DFT results

Q: What does r2SCAN give for Mg2AlO2(BO3) [Pbam]?
A: The mean atomic volume is 9 Å3/atom.

Q: What does r2SCAN give for CuV4O10 [C2/m]?
A: The mean atomic volume is 12 Å3/atom.

Q: What does r2SCAN+U+rVV10 give for Cu13O7 [P-1]?
A: The magnetic moment per atom is 0.0 Bohr magnetons per atom.

Q: What does r2SCAN+rVV10 give for Na2H3IO6 [R3]?
A: The mean atomic volume is 10 Å3/atom.

Q: What does r2SCAN give for Ag4MgNi3O8 [R-3m] (remark: the magnetic order is undecided)?
A: The magnetic moment per atom is 0.0 Bohr magnetons per atom.

Q: What does HSE06+D3 give for Pb2Sb3O9Br [R-3]?
A: The mean atomic volume is 16 Å3/atom.

Task: estimate the the study of adsorption in HSE06 (starting from r2SCAN's structures) result for the (10-116) ordered Rb0.25K0.5Na0.25InO2 surface [R-3m].
Answer: energy of adsorption of CO from the Heyd–Scuseria–Ernzerhof (HSE06) functional -0.79 eV

Q: What does HSE06, as a correction to r2SCAN+rVV10 give for the (101) LiCuAl2Se4 surface [P2221] (remark: from the mean of two faces 0.9 eV apart; about 0.4 eV more on a face of like energy)?
A: The ionisation potential at the HSE06 level is 5.88 eV and the EA (HSE06) is 2.95 eV.

Task: estimate the r2SCAN result for the (311) C15 ScAl2 surface [Fd-3m].
Answer: γ_surf 1.5 J/m2

Task: estimate the r2SCAN+U result for the (001) surface of Al3VO6 [P21/m].
Answer: γ_surf 0.9 J/m2

Q: What does r2SCAN give for Sr2Ca2Be3(SO4)F12 [P-4m2]?
A: The shear modulus of elasticity is 24 GPa and the E-modulus is 65 GPa.

Q: What does r2SCAN+rVV10 give for ordered BeGe0.5Si0.5P2 [I-42m]?
A: The magnetic moment per atom is 0.0 Bohr magnetons per atom.